## Sr3BaS4 (space group P63/mmc)
DFT-PBEsol results
ΔE_mix vs. P63/mmc BaS and P63/mmc SrS: 20.01 meV/atom

## Sr5Ba3S8 (space group Amm2)
rSCAN results
remark: doubtful: it includes the strain energy of another functional's geometry
ΔE_mix vs. P63/mmc BaS and P63/mmc SrS: 23.84 meV/atom